DFT results

Task: estimate the HISS + transition-state theory with a kT/h prefactor result for a Ga dangling bond back-bonded to three As atoms near the HfO2/GaAs(110) interface (1.0 Å into the GaAs from interface 2, the lower (110) face of GaAs against HfO2, total charge 0, reaction: Ga• + H2O → Ga-OH + H) (remark: one path at one site in one model; the dangling bond's spin starts on another atom; the released atom ends up bonded, not free; the reactants have a lower arrangement; not checked against measurements).
Answer: decadic logarithm of the forward rate constant in 1/s, corrected for zero-point energy, at 125 °C 7.7 and decadic logarithm of the forward rate constant in 1/s, corrected for zero-point energy, at 400 °C 10.0

Q: What does HSE06 + transition-state theory with a kT/h prefactor give for a near-interface V_O at Si(001)/SiO2, interface model 2 (1.4 Å into the Si from interface 1, total charge 0, reaction: Si-Si + H2S → Si-SH + H-Si) (remark: one path at one site in one model; may include a change elsewhere in the stack; not checked against measurements)?
A: The decadic logarithm of the forward rate constant in 1/s, corrected for zero-point energy, at 125 °C is -0.7, the decadic logarithm of the forward rate constant in 1/s, corrected for zero-point energy, at 400 °C is 5.1, the log10 of the backward rate constant in s⁻¹, including ZPE correction, at 125 °C is -7.9 and the log10 of the backward rate constant in s⁻¹, including ZPE correction, at 400 °C is 0.8.